Computed values

When hexagonal magnesium copper germanide Mg₃Cu₄Ge₂ (No. 189) is calculated with DFT (r2SCAN), the mean Bader charge (Mg) is 1.60 e, the mean Bader charge (Cu) is -0.46 e and the mean Bader charge (Ge) is -1.49 e. We ran DFT (r2SCAN) on MgTiPt2Sb2 (I-42d) and found that its mean Bader charge (Mg) is 1.64 e, its mean Bader charge (Ti) is 1.55 e, its mean Bader charge (Pt) is -1.67 e and its mean Bader charge (Sb) is 0.07 e. We ran DFT (r2SCAN) on orthorhombic Cu₂AsO₅ (No. 63) and found that its mean Bader charge (Cu) is 1.36 e, its mean Bader charge (As) is 2.81 e and its mean Bader charge (O) is -1.11 e. When trigonal lanthanum magnesium iridium germanide LaMgIr₂Ge₂ (No. 164) is calculated with DFT (r2SCAN), the mean Bader charge (La) is 1.64 e, the mean Bader charge (Mg) is 1.63 e, the mean Bader charge (Ir) is -1.55 e and the mean Bader charge (Ge) is -0.09 e. We ran DFT (r2SCAN) on tetragonal Ta₂MnNi₉ intermetallic (No. 123) and found that its mean Bader charge (Ta) is 1.36 e, its mean Bader charge (Mn) is 0.72 e and its mean Bader charge (Ni) is -0.38 e. We ran DFT (r2SCAN) on hexagonal calcium palladium gold arsenide Ca₂PdAuAs₂ (No. 187) and found that its mean Bader charge (Ca) is 1.47 e, its mean Bader charge (Pd) is -0.66 e, its mean Bader charge (Au) is -0.73 e and its mean Bader charge (As) is -0.78 e. When hexagonal Pd₂Zn₃In intermetallic (No. 191) is calculated with DFT (r2SCAN), the mean Bader charge (Pd) is -0.60 e, the mean Bader charge (Zn) is 0.21 e and the mean Bader charge (In) is 0.56 e. We ran DFT (r2SCAN) on cubic Mg₂AuZn intermetallic (No. 225) and found that its mean Bader charge (Mg) is 1.59 e, its mean Bader charge (Au) is -2.30 e and its mean Bader charge (Zn) is -0.88 e.